First-principles data

PBEsol on HSE06 geometries run on hexagonal lanthanum sesquioxide, Si-for-La substitution, charge 0, spin 1/2, about Cs symmetry, nucleus: La with 7 O at 2.35 to 2.74 Å, 8.64 Å from the atom with the most spin (remark: hardly checked against measurements for such a metal; this charge is never the stable one; probably depends on the cell's size; the orbital term is left out, and may be large; the isotropic part lacks core polarization) finished: isotropic hyperfine constant a_iso of ¹³⁹La = 14.2 MHz, anisotropic ¹³⁹La hyperfine coupling constant b (A∥ = a + 2b) = -0.31 MHz